Computed values

r2SCAN predicts that H4SnNBr3 [R3, No. 146] has a harmonic average of the effective mass of holes over crystal directions of 0.349 m_e.

LDA gives Bi4In4Se8TeS3 [Pm, No. 6] a theoretical min. direct gap of 0.269 eV.

PBEsol+D3(BJ) gives Li2AgAsSeS3 [Cm, No. 8] a median optical transition energy of 4.476 eV.

PET-OMat-S (machine-learned potential) gives MnPtFe4 [Cmmm, No. 65] a frequency of the lowest Γ-point optical mode (negative values denote imaginary frequencies) of 72.24 cm⁻¹.

r2SCAN predicts that CoPdSi4 [P4/mmm] has a frequency of the lowest Γ-point optical mode (negative values denote imaginary frequencies) of 148.5 cm⁻¹.

PBEsol predicts that Ag4Co [Ibam] (+0.75% uniaxial strain along [100]) has a d_max from Ag to its first coordination shell of 3.273 Å and an average strain perpendicular to the loading direction of -0.297 %.

r2SCAN predicts that AgIn2F7 [R-3m, No. 166] (uniaxially strained by -2.25% along [0001]) has an E_strain of 2.747 meV/atom and a longitudinal stress in uniaxial tension (+) or compression (−) of -2.648 GPa.

r2SCAN+D3(BJ) gives TiMoS2Se2 [P3m1, No. 156] (uniaxially strained by +3% along [11-20]) a theoretical bandgap energy of 0.0 eV.

PBEsol predicts that Ag4In2Sn [R-3m] has a mean atomic volume of 20 Å³ per atom.

PBEsol predicts that MoF3 [Pm-3m, No. 221] has a magnetic moment of 0.7 μB/atom.

PBEsol gives Rb3NbO8 [I-42m, No. 121] (remark: doubtful) a harmonic average of the effective mass of holes over crystal directions of 4.023 m_e.

r2SCAN predicts that Pb2MgSbBi [Cmc21] has a mean atomic volume of 32 Å³ per atom.

PBEsol gives CaGe4O9 [C2, No. 5] (+1% (010) biaxial strain, out-of-plane dimension fixed) a conduction-band effective mass of 0.34 m_e.

PET-OMat-S (machine-learned potential) predicts that CrP2 [P6_3/mmc, No. 194] (remark: without LO-TO splitting) has a highest optical phonon frequency at Γ of 550 cm⁻¹.

rSCAN predicts that NbSiC2 [R3m] (on the lattice of TiSiC2) has a D(E) averaged from about 0.2 eV below to about 0.2 eV above E_F of 0.396 states/eV per atom and a ⟨v_F⟩ of 3.711 10⁵ m/s.

HSE06+BSE predicts that CBrN [Pmmn, No. 59] (+0.8% biaxial strain parallel to (010)) has a binding energy of the lowest Q = 0 exciton of 2.531 eV, a photon energy of the first optically allowed exciton resonance of 3.985 eV and a refractive index at λ = 589 nm from the Bethe–Salpeter equation of 1.765.